{"formula": "m-HfO₂", "case": "sulfur substituting for oxygen neighboring sulfur substituting for oxygen, charge +1, spin 1/2, on the O site with 3 Hf at a mean 2.08 Å and the O site with 3 Hf at a mean 2.08 Å, about C1 symmetry, nucleus: O with 4 Hf at 2.17 to 2.24 Å, 2.78 Å from the atom with the most spin", "xc": "HSE06", "remark": "this charge is never the stable one", "Fermi contact hyperfine coupling a_iso of ¹⁷O [MHz]": -18.8, "¹⁷O anisotropic hfi parameter (A∥ − a)/2 [MHz]": -5.13, "N↑ − N↓ in the atom's Voronoi cell [electrons]": 0.035, "integrated s spin density inside the atomic PAW sphere [electrons]": 0.002, "p contribution to the site's PAW-sphere spin magnetisation [electrons]": 0.025}